{"formula": "Pm-3m TiIr3(100) on P-4m2 InGaAs2(001) [zincblende (100)]", "xc": "r²SCAN+rVV10", "shortest film–substrate distance [Å]": 2.47, "potential step due to the interface dipole [eV]": 0.607}
{"formula": "α-W(110)/cubic K2O(110), fit 2", "xc": "r²SCAN+rVV10", "shortest film–substrate distance [Å]": 1.88, "potential step due to the interface dipole [eV]": 4.91}